DFT results

[HSE] monoclinic HfO2, O vacancy next to Zr substituting for Hf, O site type: 4 × Hf at mean 2.20 Å, spin polarization 1 μB at q = -1 and 0 μB at q = -2 (remark: the spin is unsure; the host also self-traps holes; such values missed their lab check): FWHM at 0 K of the luminescence from hole capture by a centre of charge -2 = 0.45 eV
[r²SCAN] 4H-SiC [P63mc], interstitial C, net spin 0 μB at charge +2 and 1 μB at charge +1 (remark: such values missed their lab check): emission FWHM at 0 K for electron capture in charge state +2 = 0.39 eV